{"compound": "NbSi2 (niobium disilicide)", "space_group": "P6_222, No. 180", "system": "O interstitial, 1 bar O2 atmosphere, in the absence of compound formation", "method": "r²SCAN+rVV10 on rescaled r²SCAN geometries", "remark": "not checked against measurements; beyond the dilute limit, so only a formal value", "log10 of the equilibrium concentration of dissolved O in atoms per host atom at 100 °C": 1.6, "log10 of the equilibrium concentration of dissolved O in atoms per host atom at 400 °C": -1.2}
{"compound": "Ti2CN", "space_group": "I4_1/amd, No. 141", "system": "O interstitial, kick-out configuration with O on the N site, in equilibrium with 1 bar O2, provided no compound precipitates", "method": "r2SCAN meta-GGA", "remark": "not checked against measurements; the lowest interstitial has a host atom off its site, which may take a high barrier to reach; in the undisturbed crystal it would dissolve less, bind to vacancies much more strongly and perhaps move faster", "log10 of the equilibrium concentration of dissolved O in atoms per host atom at 100 °C": -14.3, "log10 of the equilibrium concentration of dissolved O in atoms per host atom at 400 °C": -9.8, "log10 of the equilibrium concentration of dissolved O in atoms per host atom at 800 °C": -7.7}